Calculated properties

1. alpha-germanium selenide, Kᵢ: HSE06 (remark: this charge state isn't settled) d_min(K–Se), q = +1 2.78 angstrom, d_min(K–Se), q = -1 2.82 angstrom